compound; space group; case; method; remark; result
baddeleyite-type HfO₂; -; point defect V_Hf, N↑ − N↓ equivalent to 0 μB at q = 0 and 1 μB at q = -1; HISS + one-dimensional multiphonon theory with HSE06 coupling; "a lower electronic state was found; the carrier changes its orbital on the way; one vibration describes it poorly; from an extrapolated curve; such values missed their lab check badly, and real capture can be far faster"; σ_n (direct multiphonon, 300 K, q = 0) 7.4e-18 cm²
monoclinic InGaZnO₄; No. 10; V_O-Li_Zn, ordered cation arrangement, O site bonded to 3 In and 1 Zn at 2.12 Å on average, net magnetization 1 μB (q = 0), 0 μB (q = -1); HSE06 + one-dimensional multiphonon theory; "one charge is never the lowest (negative U); such values missed their lab check badly, and real capture can be far faster"; "σ_n (direct multiphonon, 300 K, q = 0) 1.2e-15 cm²; σ_n (direct multiphonon, 150 K, q = 0) 5.9e-17 cm²; σ_n (direct multiphonon, 450 K, q = 0) 4.2e-15 cm²; electron capture coefficient C_n at room temperature by direct multiphonon capture, initial charge state 0 2.9e-08 cm³/s; E_σ for electron capture near 300 K, initial charge state q = 0 0.09 eV"
beta-Si₃N₄; No. 176; point defect Ptᵢ, N↑ − N↓ equivalent to 1 μB at q = +1 and 0 μB at q = 0; DD-r2SCAN + one-dimensional multiphonon theory with HSE06 coupling; "the carrier changes its orbital on the way; one vibration describes it poorly; from an extrapolated curve; other routes probably dominate; depends on where the coupling is taken; such values missed their lab check badly, and real capture can be far faster"; direct MPE hole capture cross section at room temperature (initial charge 0) 7.9e-22 cm²
4H-SiC; No. 186; point defect Sc_Si, at the k site of Si, total magnetic moment 1 μ_B for q = 0 and 0 μ_B for q = -1; DD-r2SCAN + one-dimensional multiphonon theory with HSE06 coupling; "from an extrapolated curve; near or past the s-wave limit, so it only shows fast capture; such values missed their lab check badly, and real capture can be far faster"; direct MPE hole capture cross section at room temperature (initial charge -1) 6.6e-14 cm²
Si; -; Pt_Si-Ga_Si, N↑ − N↓ equivalent to 1 μB at q = 0 and 0 μB at q = -1; DD-r2SCAN + one-dimensional multiphonon theory with HSE06 coupling; "the spin is unsure; from an extrapolated curve; such values missed their lab check badly, and real capture can be far faster"; σ_n (direct multiphonon, 300 K, q = 0) 2.2e-16 cm²
α-Al2O3; R-3c; interstitial O, net spin 0 μB at charge 0 and 1 μB at charge -1; DD-r2SCAN + one-dimensional multiphonon theory with HSE06 coupling; "a lower electronic state was found; one charge is never the lowest (negative U); from an extrapolated curve; other routes probably dominate; such values missed their lab check badly, and real capture can be far faster"; σ_n (direct multiphonon, 300 K, q = 0) 3.9e-19 cm²
GaN; -; V_Ga-Sc_Ga, N↑ − N↓ equivalent to 2 μB at q = +1 and 3 μB at q = 0; DD-r2SCAN + one-dimensional multiphonon theory with HSE06 coupling; "may be a broken-symmetry spin state; the spin is unsure; the pair isn't bound at some charges; other routes probably dominate; such values missed their lab check badly, and real capture can be far faster"; direct MPE hole capture cross section at room temperature (initial charge 0) 1.5e-17 cm²
cubic In₂O₃; -; point defect S_O, N↑ − N↓ equivalent to 0 μB at q = +2 and 1 μB at q = +1; r2SCAN + one-dimensional multiphonon theory with HSE06 coupling; "one charge is never the lowest (negative U); from an extrapolated curve; other routes probably dominate; such values missed their lab check badly, and real capture can be far faster"; σ_n (direct multiphonon, 300 K, q = +2) 1.3e-19 cm²
ZnO; -; V_O-V_O, N↑ − N↓ equivalent to 1 μB at q = +1 and 0 μB at q = 0; DD-r2SCAN + one-dimensional multiphonon theory with HSE06 coupling; "one charge is never the lowest (negative U); the pair isn't bound at some charges; from an extrapolated curve; near or past the s-wave limit, so it only shows fast capture; such values missed their lab check badly, and real capture can be far faster"; σ_n (direct multiphonon, 300 K, q = +1) 5.8e-13 cm²
zinc-blende Si₀.₅Ge₀.₅; -; point defect Y_Si, ordered-alloy cell, N↑ − N↓ equivalent to 0 μB with defect charge +1 and 1 μB with defect charge 0; HISS + one-dimensional multiphonon theory with HSE06 coupling; "one vibration describes it poorly; such values missed their lab check badly, and real capture can be far faster"; direct MPE hole capture cross section at room temperature (initial charge 0) 7.8e-16 cm²
alpha-quartz SiO₂; No. 154; Hᵢ-Mg_Si, spin-polarized, total moment 0 μB at charge state +1 and 1 μB at charge state 0, not the lowest-energy structure but a metastable one at charge state 0; HISS + one-dimensional multiphonon theory with HSE06 coupling; "it has rearranged away from the named sites; a lower electronic state was found; one vibration describes it poorly; from an extrapolated curve; other routes probably dominate; such values missed their lab check badly, and real capture can be far faster"; σ_n (direct multiphonon, 300 K, q = +1) 2.9e-15 cm²
monoclinic Ga₂O₃; -; point defect Cr_Ga, Ga site with 6 O ligands, mean bond length 2.00 Å, net spin moment 2 μB when the charge is +1 and 3 μB when it is 0; HISS + one-dimensional multiphonon theory with HSE06 coupling; "the host also self-traps holes; such values missed their lab check badly, and real capture can be far faster"; direct MPE hole capture cross section at room temperature (initial charge 0) 5.5e-16 cm²
monoclinic ZrO2; P21/c; Ge on Zr's site, net spin 1 μB at charge -1 and 0 μB at charge -2; HSE06 + one-dimensional multiphonon theory; "one charge is never the lowest (negative U); such values missed their lab check badly, and real capture can be far faster"; "σ_n (direct multiphonon, 300 K, q = -1) 2.3e-17 cm²; σ_n (direct multiphonon, 150 K, q = -1) 4.4e-18 cm²; σ_n (direct multiphonon, 450 K, q = -1) 6.3e-17 cm²; electron capture coefficient C_n at room temperature by direct multiphonon capture, initial charge state -1 1.6e-10 cm³/s; E_σ for electron capture near 300 K, initial charge state q = -1 0.06 eV"